Compound & Symmetry & Functional & Density of states at the Fermi level [per eV per atom] \\
\hline
ErHg₃ & P6₃/mmc & r²SCAN & 0.44 \\